Simulation summary

Ca2Pt3Sb in R-3m, neutral Sb_Ca defect, 24-atom supercell, elemental reference states by PET-OMat-S (machine-learned potential) → defect formation enthalpy ΔH_f 1.9 eV